transition-state theory on RPBE with PBEsol's prefactor run on a single Rh adatom on Rh(111) with Pb in a quarter of its top layer (remark: not checked against measurements; the added element's arrangement is assumed; the prefactor is assumed, and may be tenfold off) finished: site-exchange rate per path with a top-layer atom, 25 °C = 0.00013 s⁻¹, site-exchange rate per path with a top-layer atom, 100 °C = 0.20 s⁻¹, site-exchange rate per path with a top-layer atom, 250 °C = 840 s⁻¹, site-exchange rate per path with a top-layer atom, 400 °C = 86000 s⁻¹
PBE0-D3(BJ)//ωB97X-D3(BJ) run on the gas-phase dissociative electron attachment e⁻ + SCl → S⁻ + Cl (remark: not checked against measurements) finished: reaction threshold energy from thermochemistry at 0 K = 0.97 eV
harmonic transition-state theory on rev-vdW-DF2 run on surface reaction SiH3N(CH3)2_ads → N(CH3)2_ads + SiH3_ads over Mo(321) (remark: this method missed its lab check on barriers; it probably has a faster way to split) finished: base-10 logarithm of the forward reaction rate constant in s⁻¹ at 200 °C = 11.4, base-10 logarithm of the forward reaction rate constant in s⁻¹ at 300 °C = 11.7, base-10 logarithm of the forward reaction rate constant in s⁻¹ at 400 °C = 11.9, log10 of the site-normalized backward rate constant in s⁻¹ at unit coverages, 300 °C = 1.4, log10 of the reactive sticking coefficient at 300 °C = 0.0
DFT-r2SCAN run on low-density amorphous InGaZnO4 (4.75 g/cm³), H atom (neighbours Ga at 1.59 Å (which has 3 O); nearest O at 2.72 and 2.75 Å) at an O vacancy holding one H (charge -1; as H on metal; the missing O was bonded to 2 In, 1 Ga and 1 Zn; nearest metals Ga at 1.7 Å, Zn at 2.6 Å, In at 2.6 Å, In at 3.0 Å and Zn at 3.4 Å) (remark: such values missed their lab check, which had only other elements; a learned potential made the glass; it may ionize in a larger cell; metals trap two of the electrons, and in HSE06 such forms are almost never as stable as charge +1; includes a lasting rearrangement of the glass) finished: ²H quadrupole coupling constant C_Q = 0.070 MHz, η (EFG) = 0.06
r²SCAN+rVV10 run on scandium-doped ZrO2 in the polar Pca2_1 phase, Sc on 6.25% of cation sites with compensating V_O on 1.56% of O sites, film orientation (001), biaxial strain +3%, one Zr30Sc2O63 SQS, switching path: uniform, polar ↔ spacer layer swap finished: mean anion shift relative to the cation sublattice = 0.444 Å, path-averaged effective charge of an anion = -1.83 e
HSE06 on r²SCAN geometries run on non-crystalline In–Ga–Zn oxide with [In]:[Ga]:[Zn] = 1:2:1, Zn atom (bonded to 4 O; to 5 O without the defect; 2.17 Å from the defect) at an O vacancy (charge +2; the missing O was bonded to 2 Ga and 1 Zn; nearest metals Zn at 2.2 Å, Ga at 2.3 Å, Ga at 2.6 Å, Zn at 3.3 Å and Zn at 3.5 Å) (remark: such values missed their lab check; a learned potential made the glass) finished: zinc-67 quadrupolar coupling C_Q = -27.2 MHz
PBE0-D3(BJ)//ωB97X-D3(BJ) run on gaseous W(O)Me, name: methyloxotungsten (remark: the doublet is spin-contaminated, so the true gap may differ much) finished: electronic energy of the doublet relative to the quartet = 0.28 eV
r²SCAN on rescaled RPBE geometries run on Ni (Fm-3m), interstitial C, ferromagnetic, most stable site, C next to 6 Ni, C taken from diamond (remark: the same calculation in RPBE missed its lab check on heats of solution; this functional tends to overestimate metals' moments) finished: solution energy E_sol excluding zero-point energy = 1.09 eV
HSE06-D3(BJ)//r²SCAN+rVV10 with a ωB97M-V cluster correction run on NH2/NH-terminated β-Si3N4(10-10) (4.5 NH2/nm², 4.5 NH/nm²), etch step (*N)3Si(NH2) + HF(g) → (*N)2SiF(NH2) + *NH (HF breaking the Si-N back bond, with a neighbouring group of the surface as the proton's relay), supercell cross-section 1.32 nm² (remark: not checked against measurements) finished: adsorption energy E_ads before reaction (negative = exothermic) = -0.76 eV, reaction energy from separated reactants to product = -0.38 eV
ωB97M-V without VV10//ωB97X-D3(BJ) run on gaseous InF2(NH2), name: amidodifluoroindium finished: permanent electric dipole moment = 3.74 D
harmonic transition-state theory on r²SCAN+rVV10//rev-vdW-DF2 run on reaction Ru(cymene)(chd)* → Ru(cyclo[C(CH(CH3)2)CHCHC(CH2)CHCH])(chd)* + H* on Ru(0001) precovered with 5.7 NH per nm², 1.59 nm² cell, chd: 1,3-cyclohexadiene, cymene: p-cymene (remark: the same calculation in rev-vdW-DF2 missed its lab check on clean surfaces' barriers; any barrier to entering the layer is left out; may be too fast, as any rise to the separated fragments isn't counted) finished: log10(s_r) at 300 °C, with s_r the reactive sticking coefficient without blocking by the layer = 0.0
DFT-r2SCAN run on O dangling bond (backed by one Si) with added H near the interface of SiO2 on Si(110), depth in a-SiO2 = 5.8 Å, relative to interface 1 (remark: one site in one model; a lower structure may be missing; the same calculation in HSE06 missed its lab check) finished: passivation energy relative to H2 molecules (negative if exothermic) with the Fermi level at Si midgap = -2.04 eV
DFT-r2SCAN run on RuAl (Pm-3m, cubic), free-standing 1.9 nm thick (110) film, [1-10] transport, 9 ML slab, 300 K (remark: not checked against measurements; magnetic here, unlike the bulk, perhaps spuriously; functionals differ widely on its moments) finished: width-normalized ballistic conductance = 22.7 G₀/nm, ballistic conductance normalised to cross-sectional area = 0.927 ×10¹⁵ S/m², per-area ballistic conductance ratio (G/A)/(G/A)_bulk = 0.681, conductivity relative to bulk at the same constant relaxation time = 0.551, percentage of ballistic conductance carried by majority-spin electrons = 46 %
r²SCAN+rVV10 run on perovskite SrTiO3 with 3 Ba for Sr in 4 formula units, lowest arrangement found, (001) film at 0% biaxial strain, space group Pm, pseudocubic axes a ≤ b (remark: not checked against measurements; for one orientation of the dopants) finished: lattice parameter a = 3.978 Å, unit-cell dimension b = 3.978 Å, lattice constant c = 3.977 Å, volume per formula unit = 62.93 Å³, average cation–anion–cation bond angle between linked octahedra = 173.1 degrees, maximum deviation from 90° of the angles between lattice vectors = 0.1 degrees
harmonic transition-state theory on r²SCAN+rVV10//rev-vdW-DF2 run on splitting of CH2CCC* into CH2C* + C2* on the mixed nickel/silicon-terminated NiSi(111) surface (remark: the same calculation in rev-vdW-DF2 missed its lab check on barriers; the surface itself rearranges; the barrier may be far too high, as the path may not begin at the reactant's lowest pose) finished: base-10 logarithm of the forward reaction rate constant in s⁻¹ at 200 °C = -9.1, base-10 logarithm of the forward reaction rate constant in s⁻¹ at 300 °C = -5.0, base-10 logarithm of the forward reaction rate constant in s⁻¹ at 400 °C = -2.1, log10 of the site-normalized backward rate constant in s⁻¹ at unit coverages, 300 °C = -1.2
DFT-r2SCAN run on rutile SnO2 (P4_2/mnm, tetragonal), As substitutional on Sn (As_Sn), charge state +1 (remark: such values missed their lab check) finished: initial-state O 1s core-level binding energy shift relative to the pristine crystal, averaged over 2 atoms at 1.9 Å from the defect center (lower value of 2 inequivalent site types at that distance) = 0.74 eV, initial-state O 1s core-level binding energy shift relative to the pristine crystal, averaged over 4 atoms at 1.9 Å from the defect center (higher value of 2 inequivalent site types at that distance) = 0.86 eV, initial-state O 1s core-level binding-energy shift relative to the perfect crystal, averaged over 4 atoms 3.6 Å from the defect center = 0.29 eV